Q: What does r2SCAN meta-GGA give for ordered CuIn₀.₅Al₀.₅Se₂ (space group Aem2)?
A: The volume is 23.1 Å³/atom.

Task: estimate the HSE06 hybrid DFT result for AgCu₄Ir (space group P3m1) (uniaxial strain ∥ [112̄0]: +3%).
Answer: volume 13.6 Å³/atom

Q: What does GGA-PBEsol give for ordered Sr₀.₅Ca₀.₅NbO₃ (space group Pmn2₁)?
A: The volume is 12.5 Å³/atom.

Q: What does r2SCAN meta-GGA give for CdAgSbS₄ (space group P1)?
A: The volume is 26.1 Å³/atom.

Q: What does AM05 give for Pd₃MnHf₄ (space group P4/mmm)?
A: The volume is 16.9 Å³/atom.

Q: What does r2SCAN meta-GGA give for Sn₄AlHg₃ (space group Cmmm) (remark: doubtful: it relaxed to a cell whose proportions differ from the given one's by over 8%)?
A: The volume is 25.1 Å³/atom.

Q: What does BEEF-vdW give for Pd₅CoSi₃ (space group I4̄m2)?
A: The volume is 15.3 Å³/atom.

Q: What does HSE06 hybrid DFT give for Al₅Mn₂Mo (space group I4/mmm) (remark: doubtful)?
A: The volume is 14.8 Å³/atom.